crystal, space group, system, functional, remark, surface energy [J/m2], expt.
rhombohedral SrMg2Cu2Sn2, R-3m, "(10-11) facet, 11.5-Å-thick slab", DFT (r2SCAN), -, 1.21, -
orthorhombic Zr3CoGe2, Pnma, "(100) facet, 16.0-Å-thick slab", DFT (r2SCAN), -, 1.75, -
orthorhombic Sc2ZrCoCu2Al3, Amm2, "(010) facet, 22.6-Å-thick slab", DFT (PBEsol), -, 1.67, -
orthorhombic UPO4Cl, Cmcm, "(001) facet, 7.0-Å-thick slab", DFT (PBEsol), -, 0.45, -
trigonal Pt3Bi4Te2, P31m, "(10-10) facet, 6.1-Å-thick slab", hybrid DFT (HSE06), doubtful: it includes the strain energy of another functional's geometry, 0.62, -
trigonal CoAg, P3m1, "(11-20) facet, 4.0-Å-thick slab", hybrid DFT (HSE06), doubtful: it includes the strain energy of another functional's geometry, 1.19, -
orthorhombic Mn6FeCo5, Immm, "(001) facet, 11.9-Å-thick slab", MEAM (force field), -, 1.64, -
tetragonal TiTaIr2, P4/mmm, "(110) facet, 4.1-Å-thick slab", DFT (r2SCAN), -, 2.66, -
orthorhombic VNbO4, Cmm2, "(010) facet, 10.0-Å-thick slab", optB88-vdW, doubtful: it includes the strain energy of another functional's geometry, 0.82, -
monoclinic PdAu6In2, C2/m, "(010) facet, 4.1-Å-thick slab", DFT (PBEsol), "doubtful: the cells may differ in a second way, such as a distortion that only some of them made, so their differences needn't come from the stated change", 1.09, -
cubic BaF2, Fm-3m, "(110) surface, 6.5 Å film", r2SCAN+rVV10, -, 0.61, "BaF2 (fluorite, Fm-3m): surface energy = 0.28 J/m² (controlled cleavage)"
orthorhombic Sc7Ge2Te2, Imm2, "(010) facet, 20.6-Å-thick slab", BEEF-vdW, doubtful: it includes the strain energy of another functional's geometry, 1.44, -
hexagonal Y2Pt3Cu, P63/mmc, "(10-10) facet, 14.1-Å-thick slab", DFT (r2SCAN), -, 1.68, -
tetragonal CaLa5, P4/mmm, "(110) facet, 5.1-Å-thick slab", DFT (r2SCAN), -, 0.68, -
tetragonal Sc2Cu2Sn, P4/mbm, "(100) facet, 3.5-Å-thick slab", PET-MAD-S 1.6 (machine-learned potential), -, 1.48, -
Mg2ZrTi, P4mm, "(110) surface, 4.2 Å film", DFT (LDA), doubtful: it includes the strain energy of another functional's geometry, 1.31, -
rhombohedral Ba2NiGe, R3m, "(11-20) facet, 4.3-Å-thick slab", WC, doubtful: it includes the strain energy of another functional's geometry, 0.74, -
tetragonal SrNi2Ga2, I4/mmm, "(101) facet, 11.5-Å-thick slab", r2SCAN+rVV10, -, 1.20, -
trigonal CaCu2S2, P-3m1, "(11-20) facet, 7.7-Å-thick slab", MACE-MPA-0 (machine-learned potential), -, 0.53, -
rhombohedral ordered Cd0.2Hg0.4Zn0.4Se, R3m, "(11-20) facet, 8.4-Å-thick slab", HISS, doubtful: it includes the strain energy of another functional's geometry, 0.25, -
monoclinic In2Te, C2/m, "(110) facet, 12.4-Å-thick slab", DFT (PBEsol), -, 0.36, -
AlB2-type BaGa2, P6/mmm, "(11-20) surface, 8.7 Å film", TM, doubtful: it includes the strain energy of another functional's geometry, 0.93, -
hexagonal Ni3Sn, -, "(10-10) facet, 9.1-Å-thick slab", DFT (PBEsol), -, 1.58, -
Cs2PdAuO4, Amm2, "(010) surface, 10.4 Å film", hybrid DFT (HSE06), doubtful: it includes the strain energy of another functional's geometry, 0.14, -